monoclinic SnNi<sub>2</sub>Sr<sub>2</sub>Si<sub>3</sub> (Cm)
functional: DFT (PBEsol)
volume: 19 Å³ per atom

In3GaN4 (R-3m), at 2.5 GPa
functional: PET-OMat-S+D3(BJ) (machine-learned potential)
volume: 12 Å³ per atom

orthorhombic GaFe<sub>4</sub>V<sub>3</sub> (Pmmm)
functional: rVV10
bulk modulus: 214 GPa

orthorhombic NiIrMnCr (Pmmm)
functional: WC
remark: not the ground state; doubtful
volume: 12 Å³ per atom

trigonal Ti<sub>2</sub>N<sub>2</sub>S (P-3m1)
functional: hybrid DFT (HSE06)
formation energy: -1.5 eV per atom

tetragonal InMnTi<sub>2</sub> (P4/mmm)
functional: PBEsol+DMFT
largest lasting moment of a d shell in the paramagnet: 0.107 μB
largest instantaneous moment of a d shell: 1.843 μB
mass enhancement of the quasiparticles: 1.224

monoclinic Re<sub>2</sub>Nb<sub>2</sub>S<sub>7</sub>Te (Pm), under uniaxial strain of +1% in the [010] direction
functional: rVV10
calculated band gap: 0.3 eV

TaNb4MoC3 (Cm)
functional: revTPSS
remark: doubtful: it includes the strain energy of another functional's geometry
formation energy: -0.6 eV per atom